DFT results

Formula  Symmetry  System  Theory  Remark  Result
YScInN3  No. 44  +1.5% uniaxial strain along [001]  DFT-PBEsol  -  hole mass (harmonic mean over directions) 0.522 m_e; energy relative to the unstrained cell 2.338 meV/atom; uniaxial stress, positive in tension 4.029 GPa
Y2Si2O7  Fd-3m  -0.5% uniaxial strain along [110]  SCAN  doubtful  hole mass (harmonic mean over directions) 1.490 m_e
Ga4N3F3  Cm  -  WC  doubtful  hole mass (harmonic mean over directions) 3.876 m_e
α-germanium selenide  -  -1.5% uniaxial strain along [010]  TM  -  hole mass (harmonic mean over directions) 0.970 m_e